Computed values

1. galena (PbS) in Fm-3m, O on S's site, in the growth that favours it most, with chemical potentials relative to the elements of -2.54 eV for O and -1.34 eV for S: r²SCAN+rVV10 with HSE06 band edges (remark: not checked against measurements) ΔE$_{f}$(q = 0) with the Fermi energy at the VBM 0.78 eV, formation energy (E$_{F}$ = E$_{g}$/2) 0.78 eV
2. gallium nitride GaN, Fe-Al pair (Fe$_\text{Ga}$–Al$_\text{Ga}$), net spin 5 μB at charge 0 and 4 μB at charge -1: r²SCAN (remark: one charge would lose its carrier to a band; this method missed its lab check) (-/0) acceptor level above the valence band 2.46 eV, (-/0) acceptor level below the conduction band -0.09 eV
3. gaseous ReO3(NH2), name: amidotrioxorhenium: binary-encounter-Bethe (BEB) theory on G0W0 levels//ωB97X-D3(BJ) (remark: not checked against measurements) peak electron-impact total ionization cross section (TICS) 11.6 Å², electron energy E$_{max}$ at peak ionization cross section 91 eV
4. indium zinc oxide (amorphous, 1 In per 5 Zn), O atom (bonded to 4 Zn; 2.79 Å from the defect) at an O vacancy holding one H (charge -1; as H on metal; the missing O was bonded to 4 Zn; nearest metals Zn at 1.9 Å, Zn at 1.9 Å, Zn at 2.0 Å, Zn at 2.5 Å and In at 3.0 Å): r²SCAN (remark: such values missed their lab check; a learned potential made the glass; it may ionize in a larger cell; metals trap two of the electrons, and in HSE06 such forms are almost never as stable as charge +1) oxygen-17 quadrupolar coupling C_Q 3.75 MHz, asymmetry parameter η of the electric field gradient tensor 0.07
5. reaction HCOOH* → HCO* + OH* on Rh(211) precovered with 1.7 (MeCp) per nm², 1.78 nm² cell: harmonic transition-state theory on optB88-vdW//rev-vdW-DF2 (remark: the same calculation in rev-vdW-DF2 missed its lab check on clean surfaces' barriers; the layer has a lower arrangement that the search missed) log10(k$_{1}$/s⁻¹), forward step, T = 200 °C 7.8, log10(k$_{1}$/s⁻¹), forward step, T = 300 °C 8.8, log10(k$_{1}$/s⁻¹), forward step, T = 400 °C 9.4
6. a single Mo adatom on two layers of pseudomorphic Cu on Pt(111): PBEsol (remark: not checked against measurements; the search for paths was incomplete; the adatom is metastable, as it's lower once it enters or rearranges the surface; it may sink or react before it hops; it's partly embedded in the top layer; functionals disagree on its spin; the added element's arrangement is assumed) lowest hopping diffusion barrier 0.241 eV, adatom–substrate atom exchange barrier 0.044 eV
7. HfZrO4 in Pc, Mg on Hf's site next to interstitial H, net spin 0 μB at charge +1 and 1 μB at charge 0: DD-r²SCAN (remark: one charge is never the lowest (negative U); one vibration describes it poorly; from an extrapolated curve; such barriers missed their lab check, and real ones can be far lower) classical barrier to electron trapping by the defect in charge state +1, from configuration-coordinate curves 0.00 eV, Marcus electron-capture barrier, q = +1 0.02 eV
8. Sn migration in bulk fcc Ir: PBEsol (remark: the same calculation in r2SCAN missed its lab check) Sn_Ir–V_Ir pair migration barrier 2.80 eV
9. reactant-complex minimum on the gas-phase potential energy surface for the protolysis Ti(CH$_{3}$)Cl$_{3}$ + HN(CH$_{3}$)$_{2}$ → Ti(N(CH$_{3}$)$_{2}$)(CH$_{3}$)Cl$_{2}$ + HCl, singlet: PW6B95-D3(BJ)//ωB97X-D3(BJ) (remark: not checked against measurements) ΔH_298 with respect to the isolated reactants -68.2 kJ mol⁻¹
10. gas-phase ligand exchange NbH3Cp2 + AlCl3 → NbH2Cp2Cl + AlHCl2: PW6B95-D3(BJ)//ωB97X-D3(BJ) (remark: not checked against measurements) ΔH$_{rxn}$ at 298 K 61.7 kJ mol⁻¹
11. wurtzite AlN in P63mc, Sc on Al's site next to interstitial N, charge -3, atom: N with 5 Al at 1.91 to 2.03 Å, 1 Sc at 2.12 Å and 3 N at 2.28 to 2.33 Å, part of the defect: r²SCAN QTAIM atomic charge of N in the ground state -2.30 e, Bader charge difference Δq of N (defective minus pristine crystal) 0.10 e
12. the aqueous oxidation of the Ge-Ge bond of GeH2(GeH3)-GeH3 (a cluster model of germanium) by H2O2 with HF, 3 further explicit waters, etchant at 1 mol/L, its parts already together, one-step oxidation: PBE0-D3(BJ)/SMD//B3LYP-D4 (remark: this method missed its lab check; the change with temperature is unreliable; B3LYP-D4 and ωB97M-V disagree, so the saddle may be misplaced; ωB97M-V's barriers for Ge and SiGe are far above those from measured etch rates) log10(k$_{Eyring}$/s⁻¹) per bond at 80 °C with 1 mol/L pre-associated etchant -9.4